First-principles data

At the DD-r2SCAN level, C substituting for N (C_N) in β-N4Si3 (at the N site with 3 Si neighbors (average distance 1.74 Å), spin moment 1 μB in the 0 charge state and 0 μB in the -1 charge state, with the 0 charge state in a metastable structure) (remark: such values missed their lab check) shows a Franck–Condon energy EFC in final charge state 0, from the ground-state geometry of initial charge state -1 of 0.83 eV, a Huang–Rhys factor S for relaxation in charge state 0 from the geometry of charge state -1 of 9.6, a 1D effective phonon energy ħΩ, charge 0, 0/-1 CCD of 78 meV, a Franck–Condon energy EFC in final charge state -1, from the ground-state geometry of initial charge state 0 of 0.84 eV, a Huang–Rhys factor S for relaxation in charge state -1 from the geometry of charge state 0 of 9.3 and a 1D effective phonon energy ħΩ, charge -1, 0/-1 CCD of 82 meV.
According to rev-vdW-DF2//r2SCAN+rVV10, atomic H adsorbed on fluorinated α-Al2O3(0001), with 5.1 terminal F and 5.1 bridging F per nm² (surface coverage 0.73 /nm²) (remark: not checked against measurements) has a ΔE_ads (negative means binding) of -0.11 eV and an adsorption energy using one-half the total energy of free H2 as the zero of 2.32 eV.